Computed values

compound	method	remark	result
CH₂CHCCH* → CH₂CHCC* + H* on Mo(110)	RPBE//rev-vdW-DF2	-	barrier height from the adsorbed reactant to the transition state 1.17 eV; transition-state energy relative to the gas-phase reactant -2.44 eV
the reaction CH2C(O)CHCC(CC)CC* → CH2C(O)CHCC(C)CC* + C* on Ru(10-11)	rev-vdW-DF2	this method missed its lab check	barrier height from the adsorbed reactant to the transition state 0.99 eV